DFT results

chalcopyrite MgSiN₂, Mg_Si⁰, periodic cell with 32 atoms by LDA → total magnetization of the cell 2 μB, maximum spin magnetic moment on a single atom 0.225 μB
CsY2CAs (space group P4mm), N substituting for C, 1 in 6 by vdW-DF-C09 (remark: doubtful) → total magnetization of the cell 0.002 μB, maximum spin magnetic moment on a single atom 0.001 μB
rutile HfO₂ (space group P4₂/mnm), V_Hf⁰, periodic cell with 24 atoms by PBEsol (remark: doubtful) → total magnetization of the cell 3.967 μB, maximum spin magnetic moment on a single atom 0.605 μB
MgCdSn₂O₆ (space group R3), Al_Sn (site 1 of 2), Al doping level: 25% by r2SCAN → total magnetization of the cell 1 μB, maximum spin magnetic moment on a single atom 0.125 μB
Cd₃SSeTe (space group P3m1), P_Te (site 1 of 2), P doping level: 16.7% by PBE (remark: doubtful) → total magnetization of the cell 0.000 μB, maximum spin magnetic moment on a single atom 0.000 μB
HfZr₃O₈ (space group I-42m), Y_Zr (site 2 of 2), Y doping level: 16.7% by LDA (remark: doubtful: the moment doesn't fit the electron count, so bands are partly filled on this k-mesh) → total magnetization of the cell 0.505 μB, maximum spin magnetic moment on a single atom 0.048 μB
rock-salt PbSe, Pbᵢ⁰, periodic cell with 32 atoms by HSEsol → total magnetization of the cell 2 μB, maximum spin magnetic moment on a single atom 0.317 μB
SnSi₄C₅ (space group P3m1), V_Si⁰ (site 2 of 4), periodic cell with 30 atoms by PBE (remark: doubtful: the moment doesn't fit the electron count, so bands are partly filled on this k-mesh) → total magnetization of the cell 1.501 μB, maximum spin magnetic moment on a single atom 0.281 μB
W₂Mo₂Se₇Te (space group Cm), Bi_Te, site fraction 1/4 by PBEsol (remark: doubtful: the moment doesn't fit the electron count, so bands are partly filled on this k-mesh) → total magnetization of the cell 0.742 μB, maximum spin magnetic moment on a single atom 0.157 μB
Mg3ZnO4 (space group R-3m), H substituting for O (next to 3 Mg and 3 Zn), 1 in 16 by PBEsol (remark: doubtful) → total magnetization of the cell 0.244 μB, maximum spin magnetic moment on a single atom 0.013 μB
HfS2, Sb substituting for S in a sheet, 12.5% Sb by LDA (remark: doubtful) → total magnetization of the cell 0.000 μB, maximum spin magnetic moment on a single atom 0.000 μB
ilmenite-type LiNbO3 (space group R-3), Ge substituting for Nb, 1 in 8 by PBEsol → total magnetization of the cell 0.999 μB, maximum spin magnetic moment on a single atom 0.182 μB